First-principles data

compound & space group & system & theory & remark & result \\
\hline
surface SiH3N(CH3)2 splitting into N(CH3)2 and SiH3, all adsorbed, on Ru/Si-terminated CsCl-type RuSi(110) precovered with 14.4 Si per nm² & - & 0.97 nm² cell & RPBE//rev-vdW-DF2 & it binds differently on the clean surface & transition-state energy relative to that on the clean surface, both referenced to the gas phase 0.71 eV \\
clean (110) surface of AlAs & - & reaction Zn(C2H5)2(g) → ZnC2H5* + C2H5* (dissociative adsorption; ZnC2H5 goes to the As atom and C2H5 to the Al atom) at two bonded surface atoms (bare Al and bare As), 1.36 nm² cell & HSE06-D3(BJ)//r2SCAN+rVV10 & not checked against measurements & adsorption energy E_ads of the reactant (negative = exothermic) -1.55 eV; ΔE_rxn (separated reactants → product) -1.99 eV \\
SiH4* → SiH3* + H* on Mo(321) precovered with 5.4 Si/nm² & - & 1.11 nm² cell & RPBE//rev-vdW-DF2 & an adsorbed state may be short-lived; it may split as it lands & intrinsic activation energy of the surface step, from the adsorbed reactant 0.01 eV \\
4H-SiC & P63mc & Mg on Si's site next to Sc on Si's site, 4H polytype, charge -1, spin 1, on the hexagonal site of Si and the quasi-cubic site of Si, about C1 symmetry, nucleus: C with 3 Si at 1.82 to 1.84 Å and 1 Mg at 2.06 Å, 3.24 Å from the atom with the most spin & DD-PBE0 on HSE06 geometries & the ground state is unsure & A_iso(¹³C) 7.86 MHz; b(¹³C) (where A∥ = a + 2b) 7.32 MHz; local spin population from Voronoi analysis 0.149 electrons \\
rutile titania & #136 & Mn on the Ti site (Mn_Ti), charge +1, spin 2, about C1 symmetry, nucleus: Ti with 6 O at 1.91 to 2.07 Å, 2.92 Å from the atom with the most spin, mean of 2 alike & DD-PBE0 on HSE06 geometries & hardly checked against measurements for such a metal; a lower, rearranged state exists & ⁴⁷Ti isotropic hyperfine coupling constant -1.62 MHz; A_dip(⁴⁷Ti) (A∥ = A_iso + 2A_dip) -0.22 MHz \\
antimony diffusing through bulk rhodium & - & - & DFT (r2SCAN) & this method missed its lab check & energy difference between substitutional Sb and the most stable state of Sb there 0.00 eV; substitutional antimony–rhodium vacancy pair energy relative to the most stable antimony state there 1.39 eV \\
rearranged form of hydroxylated tetragonal SrTiO3(001), SrO-ended, with OH that bridge two Sr and lattice OH, after adsorbing 5.0 HF per nm² & - & removal of one surface atom as H2O(g), 1.21 nm² cell & HSE06//r2SCAN+rVV10 & not checked against measurements; a rebuilt layer, which a real surface needn't reach; an upper bound & removal energy of the most easily removed site found, with surface species providing any ligands 0.58 eV \\
bare SnO2(110) in the rutile structure & - & ordered monolayer of the sulfonic acid C4H10O3S (R-SO3H → RSO3* + H*, R = butyl, H* on a surface anion) & rev-vdW-DF2 & not checked against measurements; sensitive to the slab's thickness; a small difference, which magnifies errors; at one density or more, not every molecule is bonded to the surface & ΔE_rxn per additional molecule for a coverage change from 3.11 to 4.66 nm⁻² (exothermic if negative) -1.2 eV \\
AlInP2 & #115 & Cr on the In site (Cr_In) & DD-RSH-CAM & - & nearest-neighbour Cr–P distance, charge state 0 2.42 angstrom; chromium displacement from the lattice site in the 0 charge state 0.03 angstrom; nearest-neighbour Cr–P distance, charge state -1 2.45 angstrom; chromium displacement from the lattice site in the -1 charge state 0.02 angstrom \\
amorphous InGaZnO4 (cooled at 3 K/ps) & - & Zn atom (bonded to 4 O; 3.24 Å from the defect) at an O vacancy holding one H (charge -1; as H on metal; the missing O was bonded to 3 Ga; nearest metals Ga at 1.7 Å, Ga at 2.0 Å, Ga at 2.2 Å, Ga at 3.0 Å and Zn at 3.3 Å) & DFT (r2SCAN) & not checked against measurements; a learned potential made the glass; metals trap two of the electrons, and in HSE06 such forms are almost never as stable as charge +1; without the cell's charged background, about 0.2 eV higher per unit of positive charge; with the core hole its sign may differ & initial-state ΔBE(Zn 1s) vs. the Zn mean in the defect-free film -0.59 eV; defect-induced initial-state shift in the Zn 1s binding energy of the same atom 0.00 eV \\
Ca-substituted polar orthorhombic ZrO2 with Ca on 6.25% of cation sites and 3.12% of the O sites vacant to compensate it & - & (001) film at 0% biaxial strain, one quasi-random Zr30Ca2O62 cell, uniform polarization reversal with oxygen crossing the cation planes, through Pbcm & DFT (PBEsol) & the same calculation in r2SCAN+rVV10 missed its lab check; the polar phase is strongly distorted; real films switch at far lower fields & ideal coercive field from the steepest point of the switching energy profile, forward 15.9 MV/cm; intrinsic coercive field for backward switching, from the steepest slope of the energy path 19.4 MV/cm \\
P42/nmc tetragonal ZrO2 containing 6.25% scandium and 6.25% vanadium on the metal sites & - & stress-free, one quasi-random Zr28Sc2V2O64 cell & DFT-LDA & the same calculation in r2SCAN+rVV10 missed its lab check & energy relative to the polar o-phase (Pca2_1) -26.2 meV per formula unit \\
clean CoSi2(111) with the surface stacking sequence Si/Co/Si & - & Ru atom (bonded to 4 O, and to Co of the surface) of intact adsorbed RuO4, coverage 0.91 per nm² & r2SCAN ΔSCF on r2SCAN+rVV10 geometries & its lab check passed, but had no case like this; partly dissociated, with a bond stretched by over 18%; may be in another magnetic state; its calibration, in a metal, may not carry over; at best metastable, as a reacted form is lower; a bond of the surface opens; less sure for a transition metal in a compound & Ru 3d5/2 core-level binding energy relative to E_F (calibrated against one experimental peak) 280.04 eV \\
single Al adatom on clean GaAs(110) & - & - & HSE06//r2SCAN+rVV10 & the same calculation in r2SCAN+rVV10 missed its lab check on barriers & lowest hopping diffusion barrier 0.217 eV; hopping barrier in the direction with the second-lowest diffusion barrier 0.697 eV \\
amorphous In-Ga-Zn-O (In:Ga:Zn = 10:1:1) & - & Zn atom (neighbours O at 1.89, 1.98, 1.99 and 1.99 Å; nearest metal In at 3.03 Å), defect-free, quenched sample 7 & LAK ΔSCF on r2SCAN geometries & not checked against measurements; a learned potential made the glass & zinc 2p core-level binding energy minus its mean value in the film without defects 0.33 eV \\
alpha-quartz silicon dioxide & #154 & complex of a vacancy on the O sublattice and C on the O site (V_O–C_O), net spin 2 μB at charge 0 and 1 μB at charge -1 & HISS & the spin is unsure & ΔQ in the one-dimensional configuration coordinate diagram (0/-1) 1.54 amu^½ Å; maximum atomic displacement between charge states 0 and -1 0.10 angstrom \\